Computed values

triclinic CoIn2 (space group No. 2), (11-1) facet, In termination above Co by r²SCAN → outward relaxation of surface In atoms relative to the slab center 0.07 angstrom
CuH (space group P63mc), (11-20) surface, ending in CuH over CuH by r²SCAN → outward relaxation of surface Cu atoms relative to the slab center -0.33 angstrom, outward relaxation of surface H atoms relative to the slab center 0.18 angstrom
ZrVO4 (space group I41/a), (112) surface, ending in O over 2 O by r²SCAN+U → outward relaxation of surface O atoms relative to the slab center -0.04 angstrom
orthorhombic FeNiO5P (space group No. 62), (001) facet, 2 O termination above Fe by r²SCAN+U → outward relaxation of surface O atoms relative to the slab center 0.05 angstrom
cubic PtSbSe (space group No. 198), (110) facet, Se termination above Pt2SbSe by r²SCAN → outward relaxation of surface Se atoms relative to the slab center -0.26 angstrom
orthorhombic AlCoFe2 (space group No. 71), (011) facet, a half layer of Al termination above Fe by r²SCAN → outward relaxation of surface Al atoms relative to the slab center -0.11 angstrom
trigonal CN2Ta6 (space group No. 162), (10-10) facet, Ta2N termination above Ta2C by r²SCAN → outward relaxation of surface Ta atoms relative to the slab center -0.15 angstrom, outward relaxation of surface N atoms relative to the slab center -0.01 angstrom
monoclinic Ca2MgMoO6 (space group No. 14), (10-1) facet, O termination above O and O by r²SCAN → outward relaxation of surface O atoms relative to the slab center -0.20 angstrom
hexagonal BBa3O3P (space group No. 194), (11-24) facet, O termination above Ba by r²SCAN (remark: The ionisation energy lies outside the usual range, so it may be wrong) → outward relaxation of surface O atoms relative to the slab center 0.04 angstrom
YAg (space group Pm-3m), (100) surface, ending in half a plane of Ag over Y by r²SCAN → outward relaxation of surface Ag atoms relative to the slab center -0.12 angstrom
rhombohedral AsCuO3 (space group No. 148), (2-1-19) facet, O termination above Cu2As2O4 by r²SCAN → outward relaxation of surface O atoms relative to the slab center -0.45 angstrom
rhombohedral Ba3O8Ta2 (space group No. 166), (01-12) facet, O termination above Ba by r²SCAN → outward relaxation of surface O atoms relative to the slab center 0.21 angstrom
cubic Cr2O4Zn (space group No. 227), (110) facet, a half layer of O termination above a half layer of Cr, a half layer of O and ZnCrO2 by r²SCAN+U → outward relaxation of surface O atoms relative to the slab center -0.01 angstrom
monoclinic CsH4NO (space group No. 14), (011) facet, H termination above 2 H (out of 3 H), H (out of 3 H) and NO by r²SCAN+rVV10 → outward relaxation of surface H atoms relative to the slab center 0.02 angstrom
monoclinic BaIr2Si9 (space group No. 15), (010) facet, a half layer of Si termination above Ba by r²SCAN → outward relaxation of surface Si atoms relative to the slab center 0.11 angstrom
ScCo6Ge6 (space group P-62m), (0001) surface, ending in half a plane of Ge over Ge by r²SCAN → outward relaxation of surface Ge atoms relative to the slab center -0.04 angstrom
hexagonal OPb3Zr5 (space group No. 193), (10-10) facet, Pb termination above Zr by r²SCAN → outward relaxation of surface Pb atoms relative to the slab center 0.13 angstrom
Sc3GaC (space group Pm-3m), (111) surface, ending in half a plane of C over Sc3Ga by r²SCAN → outward relaxation of surface C atoms relative to the slab center -0.23 angstrom
ZnCoP2O7 (space group P21/c), (010) surface, ending in Zn over Co by r²SCAN+U → outward relaxation of surface Zn atoms relative to the slab center -0.43 angstrom
NaTbP2S6 (space group P-1), (101) surface, ending in 2 S over S by r²SCAN → outward relaxation of surface S atoms relative to the slab center -0.07 angstrom
Ge3SbSe6 (space group P21/m), (10-1) surface, ending in Se over Ge by r²SCAN+rVV10 → outward relaxation of surface Se atoms relative to the slab center 0.01 angstrom
tetragonal CeGa6Ni (space group No. 123), (001) facet, a half layer of Ce termination above Ga by r²SCAN → outward relaxation of surface Ce atoms relative to the slab center -0.41 angstrom
tetragonal ordered Mg0.5Zn0.5O (space group No. 122), (110) facet, MgZnO2 termination above MgZnO2 by r²SCAN → outward relaxation of surface O atoms relative to the slab center -0.03 angstrom, outward relaxation of surface Mg atoms relative to the slab center -0.12 angstrom, outward relaxation of surface Zn atoms relative to the slab center -0.25 angstrom
InGaO3 (space group R-3), (10-11) surface, ending in O over Ga by r²SCAN → outward relaxation of surface O atoms relative to the slab center 0.10 angstrom
tetragonal AsErOZn (space group No. 129), (101) facet, As termination above ZnO by r²SCAN → outward relaxation of surface As atoms relative to the slab center 0.17 angstrom
monoclinic HfTe3 (space group No. 11), (100) facet, Te termination above Te and Hf by r²SCAN+rVV10 → outward relaxation of surface Te atoms relative to the slab center 0.18 angstrom
monoclinic P2Pd (space group No. 15), (100) facet, P termination above Pd by r²SCAN → outward relaxation of surface P atoms relative to the slab center -0.29 angstrom
monoclinic N6Zn (space group No. 14), (011) facet, N (out of 3 N) termination above N, N, 2 N (out of 3 N) and N by r²SCAN+rVV10 → outward relaxation of surface N atoms relative to the slab center -0.77 angstrom
monoclinic PTe5Y5 (space group No. 12), (001) facet, a half layer of Te termination above Te and Y by r²SCAN+rVV10 → outward relaxation of surface Te atoms relative to the slab center 0.07 angstrom
rhombohedral KO2Tl (space group No. 166), (21-34) facet, KO2Tl termination above KO2Tl by r²SCAN → outward relaxation of surface O atoms relative to the slab center 0.05 angstrom, outward relaxation of surface K atoms relative to the slab center 0.28 angstrom, outward relaxation of surface Tl atoms relative to the slab center -0.11 angstrom
tetragonal Cl7Mn2Rb3 (space group No. 139), (001) facet, Cl termination above Rb by r²SCAN+U+rVV10 → outward relaxation of surface Cl atoms relative to the slab center -0.02 angstrom
triclinic C3H12NNaO8P2 (space group No. 2), (001) facet, H termination above O (out of HO), H (out of HO), HO and 2 H by r²SCAN+rVV10 → outward relaxation of surface H atoms relative to the slab center -0.16 angstrom